First-principles data

| compound | symmetry | functional | remark | result |
|---|---|---|---|---|
| InTiTaO6 | P-31c | hybrid DFT (HSE06) | - | calculated Eg (direct) 4.47 eV; calculated Eg^SOC 4.22 eV; calculated smallest same-k valence-to-conduction gap with SOC 4.46 eV |
| NaClF2 | R-3m | r²SCAN+SOC | - | valence-band spin-splitting energy 0.00 meV; linear-in-k valence-band spin-splitting parameter 0.00 eV Å; energy separation of the spin-split conduction bands 0.00 meV; coefficient α of the linear-in-k spin splitting in the conduction band 0.00 eV Å |
| (NH4)2ReBr6 | Fm-3m | r²SCAN+rVV10 | - | magnetization M 0.0 μB/atom |
| K2LaSmSe4 | P2/m | hybrid DFT (HSE06) | 4f levels left out | calculated Eg (direct) 2.81 eV |
| Ba8SrAu4 | C2/m | DFT (r2SCAN) | - | calculated energy band gap 0.0 eV |
| Hg4CdS5 | P3m1 | HSE06+SOC | - | minimum electron effective mass m*e,min over all directions 0.084 m_e; me* (heaviest direction) 0.096 m_e; n-type DOS effective mass 0.081 m_e; effective DOS Nc (T = 300 K) 5.8e+17 cm^-3; mh* 1.2 m_e; hole effective mass along the lightest direction 0.83 m_e |
| Sn5(PO4)6 | R-3 | DFT (r2SCAN) | - | electron band mass 1.40 m_e |
| spinel Y2MgSe4 | - | r²SCAN+rVV10 | - | bulk elastic modulus 58 GPa |
| Ca3LaPd8 | R3m | DFT (r2SCAN) | - | Fermi-level density of states 0.62 per eV per atom |
| NiRh | C2/m | DFT (r2SCAN) | - | magnetization 0.78 T; spin polarization at the Fermi level -37 % |
| MgPdGa | Pnma | DFT (r2SCAN) | - | resistivity × MFP, worst axis 23.4 ×10⁻¹⁶ Ω m² |
| FeIr8 | I4/mmm | DFT (r2SCAN) | - | shortest Ir–Ir bond length 2.69 Å; distance between the nearest iron and iridium atoms 2.70 Å |